Calculated properties

single Ca impurity in organosilicate low-k glass (SiCOH) with one methyl group for each three Si, in charge state +2, mean value across supercells / DFT (r2SCAN) (remark: the glass is a bond-switching model) / Bader charge of Ca (at the transition state of migration) 1.73 e / net spin moment (at the transition state of migration) 0 μB / distance from Ca to its nearest atom (at the transition state of migration) 2.35 Å / strain energy of the glass (at the transition state of migration) 1.58 eV
Ca adatom on free-standing 1H-MoS2 monolayer with a MoS_6 vacancy, one Mo removed with all six nearest S, where the atom settles on the sheet / r²SCAN+rVV10 / Bader charge of Ca 1.47 e / Hirshfeld moment of Ca 0.04 μB / net spin moment 2 μB / shortest Ca-Mo distance 3.35 Å
α-CaF2, complex formed by an O substitutional on F and interstitial H, charge 0, atom: Ca with 7 F at 2.32 to 2.43 Å, 1 H at 2.33 Å and 1 O at 2.40 Å, 2.3 Å from the defect / DFT (r2SCAN) / Bader charge of Ca (ground state) 1.67 e / change in the Bader charge of Ca (from the perfect crystal) -0.02 e
an extra Ca atom in amorphous SiO2, charge 0, mean over cells' lowest sites / DFT (r2SCAN) (remark: a learned potential made the glass) / Bader charge of Ca 1.61 e / net spin moment 0 μB
an extra Ca atom in hydrogenated amorphous carbon (a-C:H) with 36% H, charge +1, mean over cells' lowest sites / DFT (r2SCAN) (remark: the glass is a bond-switching model; charge or spin leaves the guest in some cells) / Bader charge of Ca 1.46 e / net spin moment 1 μB
one Ca atom on free-standing pristine monolayer 1T-PtSe2, where it lands / r²SCAN+rVV10 / Bader charge of Ca 1.46 e / Hirshfeld moment of Ca 0.00 μB / net spin moment 0 μB / shortest Ca-Se distance 2.72 Å / shortest Ca-Pt distance 2.83 Å
Ca atom dissolved interstitially in amorphous InGaZnO4, q = +2, ensemble mean over amorphous models, lowest-energy site in each / DFT (r2SCAN) (remark: a learned potential made the glass) / Bader charge of Ca 1.61 e / net spin moment 0 μB
AlN (P6_3mc, no. 186), Al-site Ca at the (11-20) prism-plane stacking fault, R = 1/2[1-101], q = -1 / DFT (r2SCAN) / Bader charge of Ca (on the site nearest the fault plane) 1.44 e / distance from Ca to its nearest atom (on the site nearest the fault plane) 2.182 Å / Bader charge of Ca (far from the fault) 1.41 e / distance from Ca to its nearest atom (far from the fault) 2.195 Å
InP (F-43m, no. 216), substitutional Ca solute on the In site at a coherent (111) twin boundary, twinned by rotation, not reflection, net charge -1 / r²SCAN (VASP) / Bader charge of Ca (on the site nearest the fault plane) 1.4 e / shortest Ca-P distance (on the site nearest the fault plane) 2.733 Å / displacement of Ca off its site (on the site nearest the fault plane) 0.03 Å / Bader charge of Ca (far from the fault) 1.4 e / shortest Ca-P distance (far from the fault) 2.731 Å / displacement of Ca off its site (far from the fault) 0.02 Å
GaP (F-43m, no. 216), Ca substituting for Ga at the (110) antiphase boundary, after in-plane rigid-body translation from the ideal configuration, in the -1 charge state / r²SCAN (VASP) / Bader charge of Ca (on the site nearest the fault plane) 1.5 e / shortest Ca-P distance (on the site nearest the fault plane) 2.800 Å / displacement of Ca off its site (on the site nearest the fault plane) 0.94 Å / Bader charge of Ca (far from the fault) 1.4 e / shortest Ca-P distance (far from the fault) 2.654 Å / displacement of Ca off its site (far from the fault) 0.05 Å
one Ca adatom on free-standing graphene with a H-saturated four-atom hole (one C and its three neighbours removed), one H per each of 6 edge atoms, where the atom settles on the sheet / r²SCAN+rVV10 / Bader charge of Ca 1.52 e / Hirshfeld moment of Ca 0.00 μB / net spin moment 0 μB / shortest Ca-C distance 2.48 Å
extra Ca atom in organosilicate glass (SiCOH) with CH2 as a quarter of its bridges, q = +2, ensemble mean over amorphous models, lowest-energy site in each / DFT (r2SCAN) (remark: the glass is a bond-switching model) / Bader charge of Ca 1.70 e / net spin moment 0 μB
Ru (P6_3/mmc, no. 194), substitutional Ca solute on the Ru site at the (0001) deformation fault (I2) / DFT (r2SCAN) / Bader charge of Ca (on the site nearest the fault plane) 1.18 e / distance from Ca to its nearest atom (on the site nearest the fault plane) 2.778 Å / Bader charge of Ca (far from the fault) 1.14 e / distance from Ca to its nearest atom (far from the fault) 2.743 Å / relaxation volume (far from the fault) 8.0 Å³
one Ca interstitial in FSG (SiOF) with 7% F, q = 0, ensemble mean over amorphous models, lowest-energy site in each / DFT (r2SCAN) (remark: the glass is a bond-switching model) / Bader charge of Ca 1.68 e / net spin moment 0 μB
interstitial Ca in a-SiCN:H with 39 at.% H, in charge state 0, mean value across supercells / DFT (r2SCAN) (remark: the glass is a bond-switching model) / Bader charge of Ca (at the start of migration) 1.53 e / net spin moment (at the start of migration) 0 μB / distance from Ca to its nearest atom (at the start of migration) 2.25 Å / strain energy of the glass (at the start of migration) 4.55 eV
Ca atom dissolved interstitially in amorphous Si3N4, in charge state 0, mean value across supercells / DFT (r2SCAN) (remark: a learned potential made the glass; an electronic state is unsure) / Bader charge of Ca (at the transition state of migration) 1.46 e / net spin moment (at the transition state of migration) 0 μB / distance from Ca to its nearest atom (at the transition state of migration) 2.15 Å / strain energy of the glass (at the transition state of migration) 7.33 eV
Rh (Fm-3m, no. 225), substitutional Ca solute on the Rh site at a coherent (111) twin boundary / DFT (r2SCAN) / Bader charge of Ca (on the site nearest the fault plane) 1.20 e / distance from Ca to its nearest atom (on the site nearest the fault plane) 2.745 Å / Bader charge of Ca (far from the fault) 1.20 e / distance from Ca to its nearest atom (far from the fault) 2.74 Å / relaxation volume (far from the fault) 7.4 Å³
Mo (Im-3m, no. 229), Mo-site Ca at the energy barrier top for 1/2[11-1] shear on (112) / DFT (r2SCAN) / Bader charge of Ca (on the site nearest the fault plane) 1.11 e / distance from Ca to its nearest atom (on the site nearest the fault plane) 2.803 Å / Bader charge of Ca (far from the fault) 1.05 e / distance from Ca to its nearest atom (far from the fault) 2.804 Å / relaxation volume (far from the fault) 6.0 Å³
Au (Fm-3m, no. 225), Au-site Ca at the energy barrier top for 1/6[11-2] shear on (111) / DFT (r2SCAN) / Bader charge of Ca (on the site nearest the fault plane) 1.41 e / distance from Ca to its nearest atom (on the site nearest the fault plane) 2.927 Å / Bader charge of Ca (far from the fault) 1.40 e / distance from Ca to its nearest atom (far from the fault) 2.95 Å / relaxation volume (far from the fault) 6.9 Å³
Ca atom dissolved interstitially in amorphous Ta2O5, q = +2, ensemble mean over amorphous models, lowest-energy site in each / DFT (r2SCAN) (remark: a learned potential made the glass) / Bader charge of Ca 1.66 e / net spin moment 0 μB
ZnO (P6_3mc, no. 186), substitutional Ca solute on the Zn site at the (0001) deformation fault (I2), in the q = 0 charge state / DFT (r2SCAN) / Bader charge of Ca (on the site nearest the fault plane) 1.53 e / distance from Ca to its nearest atom (on the site nearest the fault plane) 2.186 Å / Bader charge of Ca (far from the fault) 1.54 e / distance from Ca to its nearest atom (far from the fault) 2.184 Å / relaxation volume (far from the fault) 8.7 Å³
Nb (Im-3m, no. 229), substitutional Ca solute on the Nb site at a coherent (112) twin boundary, laterally displaced from the ideal structure / DFT (r2SCAN) / Bader charge of Ca (on the site nearest the fault plane) 1.08 e / distance from Ca to its nearest atom (on the site nearest the fault plane) 2.94 Å / Bader charge of Ca (far from the fault) 1.08 e / distance from Ca to its nearest atom (far from the fault) 2.989 Å / relaxation volume (far from the fault) 9.4 Å³
single Ca atom on freestanding pristine monolayer 1H-NbS2, where the atom settles on the sheet / rev-vdW-DF2 / Bader charge of Ca 1.46 e / Hirshfeld moment of Ca 0.00 μB / net spin moment 0 μB / shortest Ca-S distance 2.57 Å
Ta (Im-3m), Ca on Ta's site at the coherent twin boundary on (112), after sliding sideways from the ideal structure / DFT (r2SCAN) / Bader charge of Ca (on the site nearest the fault plane) 1.10 e / distance from Ca to its nearest atom (on the site nearest the fault plane) 2.936 Å / Bader charge of Ca (far from the fault) 1.10 e / distance from Ca to its nearest atom (far from the fault) 2.975 Å / relaxation volume (far from the fault) 8.4 Å³